{"formula": "Zn2CdTe3", "sg": "Cmc21", "case": "(100) surface, 13.1 Å film", "xc": "HISS", "E_vac − E_CBM [eV]": 3.28}
{"formula": "InSn2Te4", "sg": "I-42d", "case": "(110) surface, 3.7 Å film", "xc": "PET-OMat-S (machine-learned potential)", "E_surf [J/m²]": 0.20}
{"formula": "Li4RuH6", "sg": "R-3c", "case": "neutral O interstitial, 44-atom cell", "xc": "HSE06", "maximum host-atom displacement Δr_max [Å]": 1.158}
{"formula": "CdCaOS", "sg": "Pmm2, no. 25", "xc": "HSE06", "formation energy [eV per atom]": -1.70}
{"formula": "SnB2TiO6", "sg": "R-3, no. 148", "case": "neutral oxygen self-interstitial (O_i), supercell size: 40 atoms", "xc": "r²SCAN", "maximum host-atom displacement Δr_max [Å]": 1.281}
{"formula": "YLa7O12", "sg": "Pm, no. 6", "xc": "PBEsol", "electron effective mass [m0]": 0.82}
{"formula": "Zr2HfSrN4", "sg": "R3m, no. 160", "case": "neutral hafnium vacancy (V_Hf), supercell size: 32 atoms", "xc": "r²SCAN", "DOS within ~0.4 eV of EF [states/eV per atom]": 0.177}
{"formula": "Pb6TeSe3Br4", "sg": "P1", "xc": "LDA", "computed bandgap [eV]": 1.11}
{"formula": "AuBa2Sb", "sg": "P4/mmm, no. 123", "case": "strontium substituting for barium (Sr_Ba), x_Sr = 25%", "xc": "r²SCAN-L", "DOS within ~0.4 eV of EF [states/eV per atom]": 0.351}
{"formula": "CuScSe2", "sg": "C2/m, no. 12", "case": "(1 1 0) surface, 11.1 Å thick", "xc": "HSE06", "computed direct gap Eg,dir [eV]": 2.187}
{"formula": "Zr4Ag3Pd5Sn4", "sg": "P-43m", "xc": "SCAN", "DOS within ~0.4 eV of EF [states/eV per atom]": 0.307}
{"formula": "Y5Ge2O12", "sg": "C2/m", "case": "Se substituting for O (site 3 of 4), 1 in 24", "xc": "TM", "remark": "doubtful: it includes the strain energy of another functional's geometry", "substitution energy E_sub [eV]": 2.38}